Computed values

Calculations on a Mg(Ti) center (site 2 of 2) in V₃TaTi₄C₄ in No. 160 (1 in every 8 substituted) with r2SCAN+SOC yield a substitution energy E_sub of 1.8 eV.

With HSE, we obtain for a P(C) center (site 2 of 2) in Ti₈C₃N₄ in No. 12 (1 in every 6 substituted) a substitution energy E_sub of 2.1 eV.

Calculations on an In(Ge) center (site 1 of 2) in Al₂Ge₂O₇ in No. 11 (1 in every 8 substituted) with r2SCAN+rVV10 yield a substitution energy E_sub of 2.5 eV.

Calculations on a Cdᵢ (q = 0) center in CdK₂AsH in No. 11 (30-atom cell, chemical potentials of the pure elements) with MACE-MPA-0 (machine-learned potential) yield a ΔE_f of 1.4 eV.